DFT results

- polar orthorhombic (Pca21) HfO2 with Fe on 18.8% of the cation sites and compensating vacancies on 4.69% of the O sites, stress-free, one quasi-random Hf26Fe6O61 cell, uniform polarization reversal with the polar and spacer layers swapping roles: r2SCAN+rVV10 (remark: an electronic state is unsure) volume per cation site (at the transition state) 32.65 Å³, calculated band gap (at the transition state) 1.5 eV
- zinc-blende GaN doped with 6.25% Ca on the cation sublattice and compensated by 2.08% vacancies on the N sublattice, stress-free, one quasi-random Ga45Ca3N47 cell: r2SCAN+rVV10 volume per cation site 23.27 Å³
- polar Pca2₁ phase of Hf0.5Zr0.5O2 with 6.25 cat.% C, stress-free, one quasi-random Hf15Zr15C2O64 cell: r2SCAN+rVV10 volume per cation site 33.52 Å³, mean polar displacement of the anions from their fluorite sites 0.263 Å
- wurtzite AlN with Sr on 4.17% of the cation sites and Sn on 4.17% of the cation sites, stress-free, one quasi-random Al44Sr2Sn2N48 cell: r2SCAN+rVV10 volume per cation site 21.74 Å³, c/a ratio 1.600, mean internal parameter u 0.3825
- polar Pca2₁ phase of HfO2 with 6.25 cat.% Te, stress-free, one quasi-random Hf30Te2O64 cell, uniform polarization reversal with oxygen crossing the cation planes, through Pbcm: r2SCAN+rVV10 volume per cation site (at the transition state) 32.85 Å³, calculated band gap (at the transition state) 3.9 eV
- w-AlN:Gd with Gd at 16.7% of cation sites, stress-free, one quasi-random Al40Gd8N48 cell: r2SCAN+rVV10 volume per cation site 23.03 Å³, c/a ratio 1.582, mean internal parameter u 0.3852
- w-AlN:B with B at 8.33% of cation sites, filling adjacent (0001) cation layers successively, stress-free, Al44B4N48 cell, lowest unconstrained path found for polarization reversal in 48 formula units: r2SCAN+rVV10 volume per cation site (at the transition state) 20.60 Å³, c/a ratio (at the transition state) 1.617, calculated band gap (at the transition state) 4.1 eV
- Pca2₁ HfO2 with 6.25% Bi on cation sites, compensated by vacancies on 1.56% of O sites, stress-free, one quasi-random Hf30Bi2O63 cell: r2SCAN+rVV10 volume per cation site 33.64 Å³, mean polar displacement of the anions from their fluorite sites 0.275 Å
- wurtzite AlN with La on 16.7% of the cation sites, (0001) film at -3% biaxial strain, one quasi-random Al40La8N48 cell, uniform polarization reversal through the layered hexagonal structure: r2SCAN+rVV10 volume per cation site (at the transition state) 24.48 Å³, c/a ratio (at the transition state) 1.812, calculated band gap (at the transition state) 1.5 eV
- polar Pca2₁ phase of HfO2 with 3.12 cat.% Ti, stress-free, one quasi-random Hf31TiO64 cell, uniform polarization reversal with the polar and spacer layers swapping roles: r2SCAN+rVV10 volume per cation site (at the transition state) 34.99 Å³, calculated band gap (at the transition state) 3.9 eV
- polar orthorhombic (Pca21) ZrO2 with Ce on 6.25% of the cation sites, (111) film at -1% biaxial strain, one quasi-random Zr30Ce2O64 cell, uniform polarization reversal with oxygen crossing the cation planes, through Pbcm: r2SCAN+rVV10 volume per cation site (at the transition state) 33.39 Å³, calculated band gap (at the transition state) 2.5 eV
- w-AlN:La with La at 8.33% of cation sites, (0001) film at +1% biaxial strain, one quasi-random Al44La4N48 cell: r2SCAN+rVV10 volume per cation site 22.51 Å³, c/a ratio 1.570, mean internal parameter u 0.3857, mean in-plane stress (positive if tensile) 3.9 GPa
- w-AlN:Sc with Sc at 25% of cation sites, (0001) film at -1% biaxial strain, one quasi-random Al36Sc12N48 cell: r2SCAN+rVV10 volume per cation site 22.21 Å³, c/a ratio 1.583, mean internal parameter u 0.3865, mean in-plane stress (positive if tensile) -3.6 GPa
- polar orthorhombic (Pca21) ZrO2 with N on 3.12% of the anion sites and compensating vacancies on 1.56% of the O sites, stress-free, Zr32O61N2 cell, uniform polarization reversal with the polar and spacer layers swapping roles: r2SCAN+rVV10 volume per cation site (at the transition state) 34.12 Å³, calculated band gap (at the transition state) 3.5 eV
- polar Pca2₁ phase of HfO2 with 6.25 cat.% Ti, (001) film at -3% biaxial strain, one quasi-random Hf30Ti2O64 cell, uniform polarization reversal with the polar and spacer layers swapping roles: r2SCAN+rVV10 volume per cation site (at the transition state) 31.47 Å³, calculated band gap (at the transition state) 3.5 eV
- polar orthorhombic (Pca21) ZrO2 with Ti on 6.25% of the cation sites, (111) film at -2% biaxial strain, one quasi-random Zr30Ti2O64 cell: r2SCAN+rVV10 volume per cation site 32.78 Å³, mean polar displacement of the anions from their fluorite sites 0.305 Å, mean in-plane stress (positive if tensile) -8.2 GPa